At the rev-vdW-DF2 level, the (011) surface of Rh2Si in Pnma (outer planes as cut: Si2/Rh2/Rh2/Rh2 at depths of 0.0/0.1/1.1/1.4 Å, axes: 5.5 × 3.9 × 7.4 Å) (remark: not checked against measurements) shows a surface energy of 2.48 J m⁻².